With DFT-r2SCAN, we obtain for an O atom (neighbours Ga at 1.87 Å (which has 4 O), Ga at 1.94 Å (4 O), Ga at 2.07 Å (5 O), In at 2.43 Å (6 O); 3.42 Å from the defect) at an O vacancy holding one H (charge +1; as H on metal; the missing O was bonded to 1 In, 1 Ga and 2 Zn; nearest metals Zn at 1.9 Å, Zn at 1.9 Å, In at 2.2 Å, Ga at 2.5 Å and Ga at 3.6 Å) in amorphous oxide with a metal composition of In:Ga:Zn = 1:4:1 (remark: such values missed their lab check; a learned potential made the glass) an oxygen-17 quadrupolar coupling C_Q of 2.42 MHz and a η$_Q$ of 0.72.
Calculations on an O atom (bonded to 4 In; 2.59 Å from the defect) at interstitial H (charge -1; as H on metal; nearest metals In at 1.9 Å, In at 2.0 Å, Ga at 2.7 Å, In at 3.2 Å and In at 3.2 Å) in amorphous In-Ga-O with In:Ga = 3:1 with LAK on r2SCAN geometries (remark: such values missed their lab check; a learned potential made the glass; usually not the lowest form at this charge; includes a lasting rearrangement of the glass) yield an oxygen-17 quadrupolar coupling C_Q of 2.51 MHz.
Calculations on an O atom (bonded to 1 Ga and 2 Zn; 3.76 Å from the defect) at an O vacancy holding one H (charge +1; as H on metal; the missing O was bonded to 1 Ga and 2 Zn; nearest metals Ga at 1.7 Å, Zn at 1.9 Å, Zn at 3.3 Å, Zn at 3.3 Å and Ga at 3.3 Å) in amorphous Ga-Zn oxide (Ga:Zn = 1:2) with HSE06 on r2SCAN geometries (remark: such values missed their lab check; a learned potential made the glass) yield an oxygen-17 quadrupolar coupling C_Q of 5.14 MHz.
With HSE06 on r2SCAN geometries, we obtain for an O atom (bonded to 2 Ga and 1 Zn; to 2 Ga and 2 Zn without the defect; 2.94 Å from the defect) at an O vacancy (charge +2; the missing O was bonded to 3 Ga; nearest metals Ga at 2.5 Å, Ga at 3.3 Å, Zn at 3.3 Å, Zn at 3.4 Å and Ga at 3.5 Å) in amorphous Ga-Zn oxide (Ga:Zn = 2:1) (remark: such values missed their lab check; a learned potential made the glass; includes a lasting rearrangement of the glass) an oxygen-17 quadrupolar coupling C_Q of 4.25 MHz.
Calculations on an O atom (bonded to 2 In and 1 Ga; 2.75 Å from the defect) at interstitial H (charge -1; as a hydroxyl; nearest metals In at 2.6 Å, Zn at 2.6 Å, In at 2.7 Å, Ga at 2.8 Å and Ga at 3.0 Å) in amorphous oxide with a metal composition of In:Ga:Zn = 3:2:1 with HSE06 on r2SCAN geometries (remark: such values missed their lab check; a learned potential made the glass; it may ionize in a larger cell; metals trap two of the electrons, and in HSE06 such forms are almost never as stable as charge +1) yield an oxygen-17 quadrupolar coupling C_Q of 6.17 MHz.
With HSE06 on r2SCAN geometries, we obtain for an O atom (bonded to 1 In and 3 Zn at 1.90 to 2.58 Å) in amorphous In-Ga-Zn oxide (In:Ga:Zn = 1:1:2) (defect-free, quenched sample 7) (remark: such values missed their lab check; a learned potential made the glass) an oxygen-17 quadrupolar coupling C_Q of 1.91 MHz.
With DFT-r2SCAN, we obtain for an O atom (bonded to 3 Ga; 2.37 Å from the defect) at interstitial H (charge -1; as H on metal; nearest metals Ga at 1.5 Å, Ga at 2.7 Å, Ga at 2.8 Å, Ga at 2.9 Å and Ga at 3.1 Å) in amorphous In-Ga-O with In:Ga = 1:5 (remark: such values missed their lab check; a learned potential made the glass; usually not the lowest form at this charge) an oxygen-17 quadrupolar coupling C_Q of 5.39 MHz and a η$_Q$ of 0.67.
Calculations on an O atom (bonded to 5 Zn; to 4 Zn without the defect; 3.32 Å from the defect) at interstitial H (charge -1; as H on metal; nearest metals Zn at 1.6 Å, Zn at 1.8 Å, Zn at 2.2 Å, Zn at 3.3 Å and Zn at 3.3 Å) in amorphous In-Zn-O with In:Zn = 1:5 with HSE06 on r2SCAN geometries (remark: such values missed their lab check; a learned potential made the glass; usually not the lowest form at this charge; includes a lasting rearrangement of the glass) yield an oxygen-17 quadrupolar coupling C_Q of 2.93 MHz.
Calculations on an O atom (bonded to 1 In, 2 Ga and 1 Zn; 3.20 Å from the defect) at an O vacancy holding one H (charge -1; as H on metal; the missing O was bonded to 2 Ga and 2 Zn; nearest metals Zn at 1.8 Å, Zn at 2.2 Å, Ga at 2.7 Å, Ga at 3.1 Å and Ga at 3.4 Å) in amorphous oxide with a metal composition of In:Ga:Zn = 1:3:6 with DFT-r2SCAN (remark: such values missed their lab check; a learned potential made the glass; it may ionize in a larger cell; metals trap two of the electrons, and in HSE06 such forms are almost never as stable as charge +1) yield an oxygen-17 quadrupolar coupling C_Q of -2.26 MHz and a η$_Q$ of 0.53.
Calculations on an O atom (bonded to 4 In; to 3 In without the defect; 2.91 Å from the defect) at interstitial H (charge -1; as H on metal; nearest metals In at 1.8 Å, Zn at 2.6 Å, In at 3.1 Å, Zn at 3.1 Å and Zn at 3.1 Å) in amorphous In-Zn-O with In:Zn = 1:1 with HSE06 on r2SCAN geometries (remark: such values missed their lab check; a learned potential made the glass; usually not the lowest form at this charge) yield an oxygen-17 quadrupolar coupling C_Q of 3.22 MHz.
With DFT-r2SCAN, we obtain for an O atom (bonded to 2 Ga and 1 Zn; 3.71 Å from the defect) at interstitial H (charge +1; as a hydroxyl; nearest metals Zn at 2.2 Å, Ga at 2.3 Å, Zn at 2.4 Å, Zn at 2.6 Å and Ga at 2.6 Å) in amorphous Ga-Zn-O with Ga:Zn = 1:1 (remark: such values missed their lab check; a learned potential made the glass) an oxygen-17 quadrupolar coupling C_Q of 4.45 MHz and a η$_Q$ of 0.46.
Calculations on an O atom (bonded to 3 In at 2.04 to 2.11 Å) (the lower in coupling of 2 such) in amorphous In2O3 (defect-free, quenched sample 5) with DFT-r2SCAN (remark: such values missed their lab check; a learned potential made the glass) yield an oxygen-17 quadrupolar coupling C_Q of 4.93 MHz and a η$_Q$ of 0.76.